DFT results

r²SCAN+D3(BJ) predicts that Mo3VSe8 (Pmm2) (+1.5% shear strain between [001] and [010]) has a DOS near EF (about ±0.4 eV) of 0.267 states/eV per atom, a ΔE vs. the undeformed cell of 0.278 meV atom⁻¹ and a τ of 0.244 GPa.